Calculated properties

crystal, symmetry, case, theory, remark, result
Y3BiTe2, C2/m, "La substituting for Y (site 2 of 2), 1 in 15", DFT-PBEsol, -, length of lattice vector a 7.527 Å; cell length b 13.03 Å; unit cell dimension c 4.365 Å; average distance from the impurity site to the 6 nearest atoms 3.171 Å; ΔV/V (per-atom volumes) 1.030 %
Ta5CN4, P-6m2, "W substitutional on Ta (site 3 of 3), 5% W-doped", DFT-r2SCAN, -, length of lattice vector a 2.953 Å; unit cell dimension c 14.38 Å; average distance from the impurity site to the 6 nearest atoms 2.204 Å; ΔV/V (per-atom volumes) -0.337 %
Cr3InMg2S8, R-3m, "Zn substitutional on Cr, substitution level 1/6", DFT-r2SCAN, not the ground state, length of lattice vector a 7.279 Å; unit cell dimension c 18.11 Å; average distance from the impurity site to the 6 nearest atoms 2.506 Å; ΔV/V (per-atom volumes) 0.386 %
Al3Cu2, P-3m1, "Ga substitutional on Al (6-fold site), substitution level 1/18", DFT-r2SCAN, -, length of lattice vector a 4.099 Å; unit cell dimension c 5.000 Å; average distance from the impurity site to the 6 nearest atoms 2.500 Å; ΔV/V (per-atom volumes) 0.097 %